{"formula": "wurtzite ZnO", "sg": "P63mc", "case": "Bi on Zn's site, net spin 0 μB at charge +3 and 1 μB at charge +2", "xc": "HSE06 hybrid DFT", "transition level above valence band (+3/+2) [eV]": 0.13, "transition level below conduction band (+3/+2) [eV]": 2.41}
{"formula": "GaN", "case": "lithium–fluorine defect pair (Li_{Ga}–Fᵢ), total magnetic moment 0 μB for q = -1 and 1 μB for q = -2", "xc": "r2SCAN meta-GGA", "remark": "this method missed its lab check", "transition level above valence band (-1/-2) [eV]": 1.37, "transition level below conduction band (-1/-2) [eV]": 0.99}